Simulation summary

| Compound | Symmetry | System | Theory | Result | experiment |
|---|---|---|---|---|---|
| rhombohedral SiO2 | R32, No. 155 | - | r2SCAN, of the electrons alone, at long wavelengths | optical anisotropy Δn 0.015; refractive index n 1.429 | SiO2 (amorphous, vitreous silica): refractive index 1.45; SiO2 (quartz, P3121): size of the birefringence 0.009 (amethyst quartz) |
| tetragonal ordered In0.5Al0.5P | P-4m2, No. 115 | bands: hse06, direction: fastest, kelvin: 300, field: 100, length: 50 | ensemble Monte Carlo (on r2SCAN's valleys corrected by HSE06) | electron mobility parallel to the electric field (Monte Carlo) 420 cm2/V·s | - |
| tetragonal Ta2Os3IrZn2 | P-4m2, No. 115 | - | Meep, on r2SCAN | extinction ratio of the wire-grid polariser at a wavelength of 365 nm 48.8 dB; optical transmission through the wire-grid polarizer (WGP) at 365 nm 57 % | - |
| orthorhombic CdZn2Sb3 | Pbca, No. 61 | - | r2SCAN | V/N 26 A^3/atom | - |